DFT results

Be on Al's site next to Hf on Al's site in wurtzite AlN [P63mc] (charge -1, spin 1/2, about C1 symmetry, nucleus: Al with 4 N at 1.87 to 1.90 Å, 5.41 Å from the atom with the most spin) was studied in PBEsol on HSE06 geometries, where its quadrupole coupling eQVzz/h of ²⁷Al equals 1.96 MHz and its net spin on the atom (in its Voronoi cell) equals 0.008 electrons.